Within r²SCAN+rVV10, tin-doped HfO2, antipolar orthorhombic phase (Pbca), dopant concentration 37.5% of cation sites (stress-free, one quasi-random Hf20Sn12O64 cell) is found to have an effective coordination of Sn atoms of 6.8, a mean bond length of tin atoms of 2.128 Å, an effective coordination of Hf atoms of 6.9, a mean bond length of hafnium atoms of 2.134 Å, an effective coordination of O atoms of 3.5 and a mean bond length of oxygen atoms of 2.130 Å.
Within r²SCAN+rVV10, anatase (TiO2)_16 containing 1 substitutional Sn at Ti positions (stress-free, space group P-4m2) (remark: not checked against measurements) is found to have a Sn-site ECoN of 6, a maximum Sn displacement from the ideal position of 0.00 Å and a maximum O displacement from the ideal position of 0.09 Å.
ZrO2 with the monoclinic P21/c structure and 25% cationic substitution by Sn (stress-free, one quasi-random Zr24Sn8O64 cell) was studied in r²SCAN+rVV10, where its effective coordination of Sn atoms equals 6.0, its mean bond length of tin atoms equals 2.080 Å, its effective coordination of Zr atoms equals 6.4, its mean bond length of zirconium atoms equals 2.130 Å, its effective coordination of O atoms equals 3.2 and its mean bond length of oxygen atoms equals 2.121 Å.
tin-doped tetragonal HfO2 (P42/nmc) with 6.25% of cation sites taken by Sn and 1.56% of O sites empty without charge compensation (stress-free, one quasi-random Hf30Sn2O63 cell) was studied in r²SCAN+rVV10 (remark: the tetragonal cell is distorted, and is tetragonal only on average), where its effective coordination of Sn atoms equals 4.7, its mean bond length of tin atoms equals 2.097 Å, its effective coordination of Hf atoms equals 6.5, its mean bond length of hafnium atoms equals 2.129 Å, its effective coordination of O atoms equals 3.3 and its mean bond length of oxygen atoms equals 2.128 Å.
BaSnO3 with the perovskite structure ((001) film at 0% biaxial strain, space group Pm-3m) was studied in r²SCAN+rVV10 (remark: not checked against measurements), where its Sn-site ECoN equals 6, its maximum Sn displacement from the ideal position equals 0.00 Å and its maximum O displacement from the ideal position equals 0.00 Å.
tin-doped o-Hf0.5Zr0.5O2 (Pbcn), dopant content 6.25% of cation sites (stress-free, one quasi-random Hf15Zr15Sn2O64 cell) was studied in r²SCAN+rVV10, where its effective coordination of Sn atoms equals 5.9, its mean bond length of tin atoms equals 2.065 Å, its effective coordination of Hf atoms equals 5.8, its mean bond length of hafnium atoms equals 2.081 Å, its effective coordination of Zr atoms equals 5.8 and its mean bond length of zirconium atoms equals 2.096 Å.
Within r²SCAN+rVV10, tin-doped ZrO2, antipolar orthorhombic phase (Pbca), dopant concentration 6.25% of cation sites (stress-free, one quasi-random Zr30Sn2O64 cell) is found to have an effective coordination of Sn atoms of 6.9, a mean bond length of tin atoms of 2.131 Å, an effective coordination of Zr atoms of 6.8, a mean bond length of zirconium atoms of 2.150 Å, an effective coordination of O atoms of 3.5 and a mean bond length of oxygen atoms of 2.146 Å.